Simulation summary

crystal  symmetry  case  functional  remark  result
Pt(111) (clean) vs. a-SiO$_{2}$ (4.1 OH nm⁻²)  -  initial uptake of tricarbonyl(trimethylenemethane)ruthenium after the inhibitor trimethoxy(propyl)silane (100 Pa; a layer with a one-molecule gap in each cell wherever it stays), precursor partial pressure 10 Pa  transition-state theory on rev-vdW-DF2//r2SCAN+rVV10 (no better than guessing on published processes)  this method missed its lab check on sticking probabilities; first steps on ideal surfaces, not a film's selectivity; one patch of a glass that a learned potential made; the reference surface relaxed to a lower form; the slab has a lower form; this approach missed its lab check on selectivity; uptake on Pt(111) is rough  log10 of the uptake rate ratio of Pt(111) to SiO$_{2}$ at 150 °C 8.7
TiN (100), bare  -  reaction HfCl4 → HfCl3* + Cl* at a full inhibitor layer of 3-hexyne (bound by hexyne → C6H9* + ½ H2; 2.8 per nm²), less one molecule per cell,, cell footprint 1.78 nm², gas pressure set to 10 Pa  transition-state theory on rev-vdW-DF2//r2SCAN+rVV10  not checked against measurements; its electronic state is in doubt; with estimated vibrations  Arrhenius activation energy for reaction from the adsorbed state (250 °C) 0.92 eV; log10[k(250 °C)/s⁻¹] for the adsorbed precursor state reacting 4.2; log10 k$_{r}$ (reverse reaction, k$_{r}$ in s⁻¹) at 250 °C 11.6; log10 of the site-normalized forward reaction rate in s⁻¹ at 250 °C, treating the reaction as irreversible 3.9
gas-phase dissociative electron attachment e⁻ + InF3(py) → InF2(py)⁻ (as loosely held pieces) + F  -  py: pyridine  B2GP-PLYP-D3(BJ)//ωB97X-D3(BJ)  not checked against measurements  0 K thermochemical threshold energy 2.26 eV
interstitial oxygen near the interface between amorphous Al$_{2}$O$_{3}$ and the underlying amorphous InGaZn$_{4}$O$_{7}$  -  depth 0.6 Å in a-InGaZn$_{4}$O$_{7}$ from interface 2, coordination: 1 In + 1 O + 1 Zn (q = 0), 1 Al + 2 In + 1 Zn (q = -2)  HISS  one site in one model; not converged with the cell's size; the same calculation in HSE06 missed its lab check  thermodynamic transition level ε(0/-2) relative to the valence band maximum of amorphous InGaZn$_{4}$O$_{7}$ 2.19 eV
m-HfO$_{2}$ (P21/c) with 12.5 cat.% Ce clustered on adjacent cation sites  -  fully relaxed Hf$_{28}$Ce$_{4}$O$_{64}$ supercell  HSE06 hybrid DFT  -  mean static relative permittivity at constant strain 18.9; minimum principal value of the static relative permittivity tensor at fixed strain 16.3; median principal value of the static relative permittivity tensor, constant strain 19.2; highest principal component of the static clamped-strain permittivity 21.3
a-InGaZnO (In:Ga:Zn = 3:1:2)  -  O atom (bonded to 1 Ga and 2 Zn; to 2 Ga and 1 Zn without the defect; 2.90 Å from the defect) at an O vacancy holding one H (charge +1; as H on metal; the missing O was bonded to 1 In, 1 Ga and 2 Zn; nearest metals Ga at 1.7 Å, In at 2.2 Å, Zn at 2.9 Å, Zn at 3.0 Å and Zn at 3.0 Å)  HSE06 on r2SCAN geometries  such values missed their lab check; a learned potential made the glass; includes a lasting rearrangement of the glass  ¹⁷O QCC (C_Q) 4.92 MHz
α-quartz SiO2  P3221  C on Si's site next to interstitial Cu, charge +1, C2 symmetry, local vibrational mode: the highest of 4  PBEsol at r2SCAN's lattice  its lab check passed, but had no case like this; the structure may be metastable in r2SCAN; may lie within the host's longitudinal optical band  harmonic wavenumber ν̃ 1216 cm^-1
a-InGaZnO (In:Ga:Zn = 2:1:3)  -  Ga atom (bonded to 4 O; to 5 O without the defect; 2.43 Å from the defect) at an O vacancy (charge 0; the missing O was bonded to 1 In, 2 Ga and 1 Zn; nearest metals Ga at 1.5 Å, In at 1.9 Å, Zn at 2.0 Å, Ga at 2.4 Å and In at 3.2 Å)  r2SCAN meta-GGA  not checked against measurements; a learned potential made the glass; with the core hole its sign may differ  Ga 1s binding energy shift without final-state effects, relative to the Ga average in the defect-free film 0.01 eV; initial-state ΔBE(Ga 1s) vs. the same atom without the defect 0.10 eV
B1-phase GaN with Mg occupying 4.17% and Si occupying 4.17% of cation sites  -  fully relaxed, single Ga$_{44}$Mg$_{2}$Si$_{2}$N$_{48}$ SQS  r2SCAN+rVV10  this method missed its lab check  ΔE vs. wurtzite (B4) 842.1 meV per formula unit
monoclinic (P21/c) Hf0.5Zr0.5O2 with Bi on 12.5% of the cation sites and compensating vacancies on 3.12% of the O sites  -  stress-free, one quasi-random Hf14Zr14Bi4O62 cell  r2SCAN meta-GGA  not checked against measurements  energy above the polar orthorhombic phase (Pca2_1) -24.2 meV per formula unit
boron-doped AlN, hexagonal BN-like polymorph with planarity enforced, 16.7% cation-site doping  -  ε$_{xx}$ = ε$_{yy}$ = 0% referred to the wurtzite phase's (0001) plane, one SQS realization, Al$_{40}$B$_{8}$N$_{48}$  r2SCAN meta-GGA  not checked against measurements  lattice parameter a 3.022 Å; lattice parameter c 4.832 Å
InGaZnO$_{4}$  P2/m  $\mathrm{V_{In}}$-$\mathrm{V_{O}}$ complex, cation-ordered, In site with 6 O neighbours (mean 2.19 Å) and O site with 3 In + 1 Zn neighbours (mean 2.12 Å), moment 2 μB in charge state +1 and 1 μB in charge state 0  HSE06 hybrid DFT  one charge is never the lowest (negative U); the carrier changes its orbital on the way; such barriers missed their lab check, and real ones can be far lower  height of the crossing point above the initial-state minimum in the configuration coordinate diagram, hole capture at q = 0 0.12 eV
amorphous In-Ga-Zn oxide (In:Ga:Zn = 2:1:2)  -  O atom (neighbours Ga at 1.85 Å (which has 4 O), Zn at 1.99 Å (5 O), In at 2.19 Å (6 O)), defect-free, quenched sample 3  HSE06 ΔSCF on r2SCAN geometries  not checked against measurements; a learned potential made the glass  core-electron binding energy shift ΔCEBE of O 1s from the O mean in the defect-free film -0.58 eV
gaseous Ni(CO)3(SMe2)  -  name: tricarbonyl(dimethyl sulfide)nickel  B2GP-PLYP-D3(BJ)//ωB97X-D3(BJ)  not checked against measurements; the double hybrid and the other functionals disagree; spin-contaminated  AEA to a weakly bound anionic complex of fragments -0.19 eV
ferroelectric LiNbO$_{3}$  -  $\mathrm{W_{Li}}$  HSE06 hybrid DFT  spin-orbit coupling matters here, and is left out; less sure for a partly filled d or f shell; an unsure finite-size correction; the host's gap is unsure  (4+/5+) transition level above the valence band 3.53 eV; (4+/5+) transition level below the conduction band 1.70 eV
B(GeH$_{3}$)Cl$_{2}$ → B(GeH$_{3}$)Cl + Cl (gas phase)  -  -  r2SCAN-D4//ωB97X-D3(BJ)  not checked against measurements  ΔE$_{diss}$(0 K) 4.97 eV
gas-phase dissociative electron attachment e⁻ + HfMe(OMe) → Hf(OMe) + CH3⁻  -  -  r2SCAN-D4//ωB97X-D3(BJ)  not checked against measurements  0 K thermochemical threshold energy 2.77 eV
diamond-cubic Ge  Fd-3m  $\mathrm{Ni_{Ge}}$, total magnetization (μB): 1 for q = -1, 2 for q = -2  HISS  the spin is unsure; such barriers missed their lab check, and real ones can be far lower  classical electron capture barrier at charge -1 from the configuration coordinate diagram 1.23 eV; nonradiative electron capture barrier in the Marcus approximation, charge state -1 before capture 0.97 eV; activation barrier for capture of a hole at charge -2, Marcus model 0.29 eV
clean β-Si$_{3}$N$_{4}$(10-10) surface  -  etch step HCl(g) → Cl (on 1 Si) + H (on 1 N) (HCl splitting its H-Cl bond, starting over Si and N), simulation cell of 1.32 nm²  r2SCAN+rVV10  -  scissile Cl–H bond length in the transition structure 1.31 Å
the aqueous cleavage of the Si-F bond of SiH(SiH3)2-F (a cluster model of silicon after a halogen's etch) by acid hydrolysis with H3O⁺  -  3 further explicit waters, etchant at 1 mol/L, associative path  ωB97M-V/SMD//B3LYP-D4  this method missed its lab check; probably too high, as the hydronium must stay beside the bond  Gibbs energy of activation at 25 °C taken as the largest increase from the reactants or any preceding minimum 87.1 kJ/mol; log10(k$_{Eyring}$/s⁻¹) per bond at 25 °C with 1 mol/L etchant -2.5; log10 of the bimolecular Eyring rate constant per bond (L mol⁻¹ s⁻¹, 25 °C, dilute limit) -2.5
Al$_{3}$Ti  I4/mmm  $\mathrm{Al_{Ti}}$, TiAl3 prototype, Pearson symbol tI8  r2SCAN + dilute-defect thermodynamics  not checked against measurements  low-T effective defect formation energy, E$_{f}$^eff, for the on-stoichiometry crystal 1.32 eV
uncovered W(110) vs. NH$_{2}$/NH-terminated amorphous Si$_{3}$N$_{4}$ (4.3 and 4.3 per nm² respectively)  -  initial uptake of tetrakis(dimethylamido)hafnium after the inhibitor HCOOH (100 Pa; a layer with a one-molecule gap in each cell wherever it stays), precursor partial pressure 10 Pa  transition-state theory on optB88-vdW//r2SCAN+rVV10 (no better than guessing on published processes)  r2SCAN+rVV10 missed its lab check on sticking probabilities; first steps on ideal surfaces, not a film's selectivity; one patch of a glass that a learned potential made; the slab has a lower form; this approach missed its lab check on selectivity; uptake on Si3N4 is rough; uptake on W(110) may be too high  log10 of the uptake rate ratio of W(110) to Si$_{3}$N$_{4}$ at 150 °C -6.7; log10 of the uptake rate ratio of W(110) to Si$_{3}$N$_{4}$ at 250 °C -5.6
Cu substituting for one Ir atom in the first layer of the Ir(111) surface  -  -  rev-vdW-DF2  this method missed its lab check on pure metals  E$_{sub}$ (Cu replacing Ir, solid Cu and Ir as references) 0.05 eV; segregation energy ΔE$_{seg}$ referenced to a like site 4.4 Å beneath the surface (negative values favour this site) -0.60 eV
Si solute at the (20-21)[1-210] STGB in hcp Ru  -  solute in place of Ru, solute density per area 4.18 nm⁻²  LAK + Landauer transport  the same calculation in r2SCAN missed its lab check on pure metals' clean boundaries; may not be converged  Δγ$_{GB}$ (specific resistance change from the clean GB) 0.23 fΩ m²; resistance-area product 0.696 fΩ m²; ⟨R⟩, average electron reflection probability 51.1 %; Landauer–Büttiker conductance per unit area 0.7350 ×10¹⁵ S/m²